Computed values

We ran HSE06 on Ta_{Si} in β-Si3N4 (spin-polarized, total moment 1 μB at charge state -2 and 0 μB at charge state -3) (remark: one vibration describes it poorly; such barriers missed their lab check, and real ones can be far lower) and found that its classical electron capture barrier at charge -2 from the configuration coordinate diagram is 0.75 eV and its Marcus barrier for electron capture in charge state -2 is 0.21 eV.

When an ordered monolayer of the carboxylic acid C13H23F3O2 (R-COOH → RCOO* + ½ H2, R = 12,12,12-trifluorododecyl) on bare Cu(111) is calculated with rev-vdW-DF2 (remark: not checked against measurements; a small difference, which magnifies errors), the differential reaction energy per molecule from 3.04 to 3.64 molecules/nm² (negative = favorable) is -1.5 eV and the differential reaction energy per molecule from 3.64 to 4.55 molecules/nm² (negative = favorable) is -1.8 eV.

We ran transition-state theory on HSE06-D3(BJ)//r2SCAN+rVV10 on the reaction O-H* + Ru(tmm)(CO)3 → O-Ru(CO)3(tmm·H)* (Ru(tmm)(CO)3 = tricarbonyl(trimethylenemethane)ruthenium) at a full inhibitor layer of ethanol (bound by EtOH + OH* → C2H5O* + H2O; 5.4 per nm²), less one molecule per cell, on non-crystalline Al2O3 with 7.2 surface OH groups per square nanometer (1.11 nm² surface unit cell, gas-phase pressure of 10 Pa) (remark: not checked against measurements; one patch of a glass that a learned potential made; the slab has a lower form; with estimated vibrations) and found that its decadic logarithm of the rate coefficient in s⁻¹ for reaction out of the adsorbed state at 250 °C is -17.2.

We ran r2SCAN+rVV10 on dicobalt hexacarbonyl tert-butylacetylene adsorbed on fluorinated monoclinic HfO2(-111), with 18.3 F per nm² (associative (non-dissociative) adsorption at 0.76 nm⁻²) (remark: the surface is metastable, as it has a lower form; a bond of the surface opens) and found that its net Bader charge of the adsorbate is 0.07 e and its vacuum level shift upon adsorption is -0.97 eV.

When the reaction RuCp2* → Ru(Cp)* + (Cp)* on Ru(0001) precovered with 3.8 NH per nm² (in-plane cell area 1.59 nm²) is calculated with harmonic transition-state theory on rev-vdW-DF2 (remark: this method missed its lab check on clean surfaces' barriers; the saddle is mainly another motion than the bond's breaking; may be too fast, as any rise to the separated fragments isn't counted), the lg(k_fwd/s⁻¹) at 200 °C is -0.8, the lg(k_fwd/s⁻¹) at 300 °C is 1.5, the lg(k_fwd/s⁻¹) at 400 °C is 3.2 and the log10 of the probability of reaction per impinging gas molecule at 300 °C, provided the layer does not block it is -8.8.

When the initial uptake of HfCl4 after the inhibitor (dimethylamino)trimethylsilane (100 Pa; a full layer wherever it stays) on amorphous Si3N4 bearing 4.3 NH2 and 4.3 NH nm⁻² compared with amorphous SiO2 bearing 4.1 OH nm⁻² (10 Pa precursor partial pressure) is calculated with transition-state theory on r2SCAN+rVV10 (no better than guessing on published processes) (remark: this method missed its lab check on sticking probabilities; first steps on ideal surfaces, not a film's selectivity; one patch of a glass that a learned potential made; the slab has a lower form; this approach missed its lab check on selectivity; uptake on Si3N4 may be too high; uptake on SiO2 may be too high), the log10 of the ratio of the uptake rate on Si3N4 to that on SiO2 at 150 °C is 13.7 and the log10 of the ratio of the uptake rate on Si3N4 to that on SiO2 at 250 °C is 12.0.

We ran LAK on r2SCAN geometries on a Ga atom (bonded to 4 O; 3.47 Å from the defect) at an O vacancy (charge 0; the missing O was bonded to 1 In, 1 Ga and 1 Zn; nearest metals Ga at 1.5 Å, Zn at 1.7 Å, In at 2.3 Å, Zn at 3.0 Å and Zn at 3.2 Å) in low-density amorphous structure of InGaZnO4 at 5.24 grams per cubic centimetre (remark: such values missed their lab check; a learned potential made the glass; the structure isn't a minimum in HSE06) and found that its quadrupole interaction constant C_Q of the ⁷¹Ga nucleus is 11.4 MHz.

We ran r2SCAN on Mn on Ga's site at the threading edge (a-type) dislocation in GaN [P63mc] (Burgers vector 1/3⟨11-20⟩, line along [0001], glide plane (1-100), core structure: 5/7 ring, one defect per 10.4 Å of line) (remark: this method missed its lab check in Si) and found that its defect–dislocation binding energy at E_F = E_V + 1.14 eV, positive for attraction is 1.32 eV and its defect–dislocation binding energy at E_F = E_V + 1.99 eV, positive for attraction is 0.89 eV.